We ran DFT-r2SCAN on Ta2Cr3Si [P63/mmc] and found that its bulk modulus is 257 GPa.

We ran r2SCAN+U+rVV10 on Tl3Fe3O2Cl8 [Fmm2, No. 42] (remark: the magnetic order is undecided) and found that its largest atomic moment is 3.59 μB, its magnetisation is 0.14 T and its lead of parallel spins over the best other order is -190 meV per magnetic atom.

We ran r2SCAN+rVV10 on Ba2Cu3O4Br2 [P4/mmm, No. 123] and found that its formation energy is -1.63 eV per atom.

When Ge5As2Te [Imm2, No. 44] is calculated with r2SCAN+rVV10, the formation energy is 0.01 eV per atom.

When Sn(IO3)4 (stannic iodate) [P-1, No. 2] is calculated with r2SCAN+rVV10, the net magnetic moment is 0.00 μB per atom.

When KNiCl3 [Pnma] is calculated with r2SCAN+U+rVV10, the net magnetic moment is 0.00 μB per atom.

We ran r2SCAN+rVV10 on NbO2Br (niobium dioxide bromide) [Pnma, No. 62] and found that its formation energy is -2.37 eV per atom.

When NaHgF4 [I-4m2] is calculated with DFT-HSE06, the volume is 16.7 Å³ per atom.